Simulation summary

GGA-PBEsol predicts that neutral antisite Pd on the Mg sublattice (PdMg) in MgPd4Sb (space group C2/m) (supercell of 36 atoms) has a mean outward shift of the defect site's first shell of neighbours of -0.003 Å and a largest shift of a host atom of 0.102 Å. r²SCAN predicts that neutral antisite Pd on the Ga sublattice (PdGa) in ZrPd6Ga (space group P4/mmm) (supercell of 32 atoms) has a mean outward shift of the defect site's first shell of neighbours of 0.025 Å and a largest shift of a host atom of 0.031 Å. r²SCAN predicts that a neutral Sr vacancy in Sr2Ir5Ge4 (space group Fmmm) (33-atom cell) has a mean outward shift of the defect site's first shell of neighbours of -0.045 Å and a largest shift of a host atom of 0.351 Å. r²SCAN predicts that neutral antisite Cu on the Se sublattice (CuSe) in MoCu3Se4 (space group P-43m) (supercell of 32 atoms) has a mean outward shift of the defect site's first shell of neighbours of -0.109 Å and a largest shift of a host atom of 0.199 Å.